{"compound": "aqueous-phase [Sc(OH)3(H2O)3]", "system": "singlet state, distorted octahedral geometry", "method": "B3LYP-D4/C-PCM with no outer waters", "Sc–OH bond length [Å]": 2.000, "Sc–OH₂ distance [Å]": 2.309}